Computed values

| compound | space group | system | method | remark | result |
|---|---|---|---|---|---|
| AlGe3Hf2 (100) surface | Amm2 | outermost layer a half-occupied layer of HfGe2, subsurface HfAlGe | DFT-r2SCAN | - | displacement of surface hafnium atoms away from the middle of the slab -0.12 Å |
| Mg4STe3 (110) surface | Pmn21 | outermost layer MgS, subsurface MgTe | r2SCAN+rVV10 | - | displacement of surface sulfur atoms away from the middle of the slab -0.09 Å; displacement of surface magnesium atoms away from the middle of the slab -0.52 Å |
| BaCu2S2 (001) surface | I4/mmm | outermost layer a half-occupied layer of Ba, subsurface S | DFT-r2SCAN | The ionisation energy lies outside the usual range, so it may be wrong | displacement of surface barium atoms away from the middle of the slab -0.56 Å |
| BaSiSr (100) surface | Pnma | outermost layer Ba, subsurface Sr | DFT-r2SCAN | The ionisation energy lies outside the usual range, so it may be wrong | displacement of surface barium atoms away from the middle of the slab -0.28 Å |
| antimonselite (diantimony triselenide) | - | (100) facet, outermost layer Se, subsurface Sb | r2SCAN+rVV10 | - | displacement of surface selenium atoms away from the middle of the slab 0.05 Å |
| RhZn5 | Immm | (011) surface, ending in half a plane of Zn over Zn and Zn | DFT-r2SCAN | - | displacement of surface zinc atoms away from the middle of the slab -0.15 Å |
| Y3C4 | P4/mnc | (100) surface, ending in Y (out of Y3C3) over Y2C (out of Y3C3), YC2 (out of Y3C3), 2 C, Y2C3 (out of Y3C3) and Y3C4 | DFT-r2SCAN | - | displacement of surface yttrium atoms away from the middle of the slab -0.19 Å |
| calcium dicarbide (CaC2) | I4/mmm | (110) facet, outermost layer CaC2, subsurface CaC2 | DFT-r2SCAN | - | displacement of surface carbon atoms away from the middle of the slab 0.03 Å; displacement of surface calcium atoms away from the middle of the slab -0.07 Å |
| α-strontium metatantalate (100) surface | - | outermost layer 2 O, subsurface Sr | DFT-r2SCAN | - | displacement of surface oxygen atoms away from the middle of the slab 0.06 Å |
| GaCr(BO3)2 | R-3 | (01-12) surface, ending in half a plane of O over half a plane of B2O2, half a plane of O and GaCr | r2SCAN+U | - | displacement of surface oxygen atoms away from the middle of the slab -1.82 Å |
| Dy2Ge2Mg (100) surface | P4/mbm | outermost layer a half-occupied layer of Mg, subsurface Ge | DFT-r2SCAN | - | displacement of surface magnesium atoms away from the middle of the slab -0.09 Å |
| O7P2V (100) surface | Fdd2 | outermost layer O, subsurface P | r2SCAN+U | - | displacement of surface oxygen atoms away from the middle of the slab 0.02 Å |